Crystal	Symmetry	System	Functional	Remark	Result
triclinic ordered Mg0.8Zn0.2In	P-1, #2	-	OFR2	doubtful	electronic DOS in a window of about ±0.2 eV centered on the Fermi energy 0.366 states/eV per atom
B19 WIr	-	(110) surface plane, t_film = 3.5 Å	DFT (PBEsol)	-	electronic DOS in a window of about ±0.2 eV centered on the Fermi energy 0.879 states/eV per atom
rhombohedral SrAuAg2 intermetallic	R3m, #160	(11-20) surface plane, t_film = 9.3 Å	HSE06 hybrid DFT	-	electronic DOS in a window of about ±0.2 eV centered on the Fermi energy 0.300 states/eV per atom
Fe4Ir intermetallic	-	(110) surface slab, approximately 9 Å thick, {310} in cubic notation, with molybdenum replacing the outermost iron	r2SCAN meta-GGA	-	electronic DOS in a window of about ±0.2 eV centered on the Fermi energy 0.699 states/eV per atom; DOS spin polarization near EF -16.70 %; maximum local spin moment 3.013 μB
rhombohedral IrCo intermetallic	R-3m, #166	-	DFT-LDA	-	electronic DOS in a window of about ±0.2 eV centered on the Fermi energy 1.224 states/eV per atom; ⟨vF⟩ 3.744 10⁵ m/s; DOS spin polarization near EF -20.90 %; maximum local spin moment 1.513 μB
hexagonal ZrNiGe (zirconium nickel germanide)	P63mc, #186	(11-20) surface plane, t_film = 8.1 Å	DFT-LDA	-	electronic DOS in a window of about ±0.2 eV centered on the Fermi energy 0.600 states/eV per atom
hexagonal Y3RhGa3Sn2 intermetallic	P-62m, #189	-	HSE06 hybrid DFT	-	electronic DOS in a window of about ±0.2 eV centered on the Fermi energy 0.247 states/eV per atom
TaNb2Mo2Si10	Fmmm	(010) surface, 8.0 Å film	HSE06 hybrid DFT	-	electronic DOS in a window of about ±0.2 eV centered on the Fermi energy 0.292 states/eV per atom
tetragonal Ir2Rh intermetallic	P4/mmm, #123	(110) surface plane, t_film = 7.6 Å	HSE06 hybrid DFT	-	electronic DOS in a window of about ±0.2 eV centered on the Fermi energy 1.244 states/eV per atom
cubic YSn3	-	(111) surface plane, t_film = 5.4 Å	r2SCAN meta-GGA	doubtful	electronic DOS in a window of about ±0.2 eV centered on the Fermi energy 0.735 states/eV per atom
TaPt	P4/mmm	(110) surface, 17.8 Å film	r2SCAN+SOC	-	electronic DOS in a window of about ±0.2 eV centered on the Fermi energy 0.623 states/eV per atom
Mg2Eu	-	(10-10) film, about 11 Å thick, with Ca for the outermost Eu	HSE06 hybrid DFT	-	electronic DOS in a window of about ±0.2 eV centered on the Fermi energy 0.654 states/eV per atom; DOS spin polarization near EF 6.51 %; maximum local spin moment 7.146 μB
MgNbCo2 intermetallic	-	(110) surface slab, thickness t ≈ 11 Å	DFT (PBEsol)	-	electronic DOS in a window of about ±0.2 eV centered on the Fermi energy 0.765 states/eV per atom; maximum local spin moment 0.001 μB
NbW5Mo4	P4/mmm	(110) surface, 8.9 Å film	EV93	doubtful	electronic DOS in a window of about ±0.2 eV centered on the Fermi energy 0.762 states/eV per atom
orthorhombic BaIn intermetallic	Cmcm, #63	(001) surface plane, t_film = 11.0 Å	HSE06 hybrid DFT	-	electronic DOS in a window of about ±0.2 eV centered on the Fermi energy 0.767 states/eV per atom
rhombohedral Be6NiZn intermetallic	R-3m, #166	(11-20) surface plane, t_film = 7.3 Å	HSE06 hybrid DFT	-	electronic DOS in a window of about ±0.2 eV centered on the Fermi energy 0.208 states/eV per atom